## S_Ge at the a-Ti0.62(Si,Ge)0.38/Si0.5Ge0.5 contact (plane 3, site 3, 3 Ge + 1 Si neighbours, sample 4)
r²SCAN (our DFT code, on VASP's structure, k points: 4) results
segregation energy relative to the bulk: -1.23 eV
change in electron barrier height (ΔΦB,n): -0.356 eV